Within r2SCAN, tetragonal Bi2MoO6 (P42/mnm) is found to have a Bader partial charge averaged over Bi sites of 2.05 e, a Bader partial charge averaged over Mo sites of 2.85 e and a Bader partial charge averaged over O sites of -1.16 e.
hexagonal Ti4GaSnC2 (P-6m2) was studied in r2SCAN, where its Bader partial charge averaged over Ti sites equals 1.51 e, its Bader partial charge averaged over Ga sites equals -0.96 e, its Bader partial charge averaged over Sn sites equals -0.87 e and its Bader partial charge averaged over C sites equals -2.09 e.